* Ag1 Cu3 Ga2 [P3m1, trigonal]: PET-OMat-S (machine-learned potential) bulk modulus 98 GPa
* Ir2 Mg3 Rh1 Si3 [P6̄2m, hexagonal]: PET-OMAD-S (machine-learned potential) bulk modulus 155 GPa
* Au3 Pd1 Sc2 [P4mm, tetragonal]: hybrid DFT (HSE06) bulk modulus 127 GPa
* Fe1 Pd1 Pt2 [P4/mmm, tetragonal]: PET-OMat-S (machine-learned potential) (remark: not the ground state) bulk modulus 162 GPa
* Ge3PO4F3 [P1]: DFT (r2SCAN) bulk modulus 13 GPa
* Hf2 K1 N3 [P3̄m1, trigonal]: DFT (PBEsol) bulk modulus 146 GPa
* Hg3 S4 Se2 Zn3 [Cm, monoclinic]: Stillinger-Weber (force field) bulk modulus 73 GPa
* Al4 Ir6 Ta1 V1 [I4/mmm, tetragonal]: PET-MAD-S 1.6 (machine-learned potential) bulk modulus 222 GPa
* B2 Fe1 La2 Ni1 Rh4 [I4/mmm, tetragonal]: DFT (PBEsol) bulk modulus 170 GPa
* Br4 K2 Pb1 [C2/m, monoclinic]: rev-vdW-DF2 (remark: doubtful: it relaxed to a cell whose proportions differ from the given one's by over 8%) bulk modulus 13 GPa
* Nb1 S4 Sc1 [P2/c, monoclinic]: DFT (PBEsol) bulk modulus 61 GPa
* Ge3 Si11 [R3m, rhombohedral]: DFT (PBEsol) bulk modulus 88 GPa
* Al1 Cl6 Cr1 [R3̄, rhombohedral]: DFT (PBEsol) bulk modulus 42 GPa
* ScIn2AlN4 [C2/m]: DFT (PBEsol) bulk modulus 200 GPa
* Hg1 La1 Mg2 P3 [P6₃/mmc, hexagonal]: hybrid DFT (HSE06) bulk modulus 66 GPa
* SrAu2Al3 [P6/mmm]: DFT (PBEsol) bulk modulus 89 GPa